DFT results

ScNbO4 in Pnc2, H_i defect, in the growth that favours it most | r2SCAN with HSE06 band edges | formation energy ΔE_f with the Fermi level at the center of the bandgap: 0.09 eV
cubic AlF3(210) surface, terminated by a half-occupied layer of AlF2 over F, from the bulk band edges | HSE06 hybrid DFT | ionization potential: 13.17 eV
paratellurite (TeO2), F_O defect | r2SCAN with HSE06 band edges | zero-phonon line for hole capture in charge state -1: 2.61 eV | reorganization energy for hole capture by the q = -1 defect: 0.89 eV | mean phonon energy E_ph for capture of a hole by the -1 charge state: 49 meV | lower limit on the Huang–Rhys factor for hole capture by a center of charge -1: 18.3 | classical barrier height E_b for nonradiative h⁺ capture at q = -1: 0.82 eV | peak photon energy emitted if hole capture by the -1 charge state is radiative: 1.72 eV
Ba6PtRu2O12Cl2(01-11) surface in P-3m1, terminated by O over Ba and BaO2Cl, from the bulk band edges | HSE06 hybrid DFT | ionization potential: 4.66 eV